Simulation summary

1. bixbyite In2O3 [Ia-3], vacancy of O, charge +1, spin 1/2, about C1 symmetry, nucleus: In with 5 O at 2.10 to 2.18 Å, 4.12 Å from the atom with the most spin: HSE06 hybrid DFT (remark: probably depends on the cell's size; the isotropic part lacks core polarization) isotropic ¹¹⁵In hyperfine coupling a 429 MHz, axial ¹¹⁵In hyperfine coupling b (A∥ = a + 2b) 9.06 MHz